{"compound": "amorphous InGaZnO4 with a low mass density of 5.24 g cm⁻³", "system": "O atom (bonded to 1 In, 1 Ga and 1 Zn; 2.14 Å from the defect) at interstitial H (charge +1; as a hydroxyl; nearest metals In at 2.8 Å, Zn at 2.9 Å, In at 3.0 Å, Zn at 3.0 Å and In at 3.1 Å)", "method": "r2SCAN", "remark": "not checked against measurements; a learned potential made the glass; includes a lasting rearrangement of the glass; without the cell's charged background, about 0.2 eV higher per unit of positive charge; with the core hole its sign may differ", "initial-state O 1s binding-energy shift (relative to its element's mean in the defect-free film) [eV]": 0.27, "initial-state O 1s binding-energy shift (relative to the same atom without the defect) [eV]": 0.65}